Computed values

Al2PdLa2 [C2/m, No. 12] by DFT-r2SCAN → minimum interatomic distance 2.570 Å
K2TeSe3 [P2_1/c, No. 14] by DFT-HSE06 → minimum interatomic distance 2.484 Å
WZrBaN4 [P2_1/m, No. 11] by DFT-HSE06 → minimum interatomic distance 1.782 Å
SnAu3Ag [C2/c, No. 15] by DFT-PBEsol → minimum interatomic distance 2.885 Å
YScIn2N4 [P21/m] by DFT-HSE06 → minimum interatomic distance 2.238 Å
Ru5Nb3Ti2 [C2/m, No. 12] by DFT-r2SCAN → minimum interatomic distance 2.597 Å
ZnCaP [C2/m, No. 12] by DFT-HSE06 → minimum interatomic distance 2.491 Å
FeNaGe2O6 pyroxene by DFT-HSE06 (remark: not the ground state) → minimum interatomic distance 1.725 Å
Sn2MgNa6 [C2/m, No. 12] by DFT-r2SCAN → minimum interatomic distance 2.746 Å
Ir2Fe [C2/m, No. 12] by DFT-PBEsol (remark: not the ground state) → minimum interatomic distance 2.568 Å
VCaAs2O8 [C2/m, No. 12] by DFT-PBEsol → minimum interatomic distance 1.654 Å
W3Ta4 [Cm, No. 8] by DFT-r2SCAN → minimum interatomic distance 2.739 Å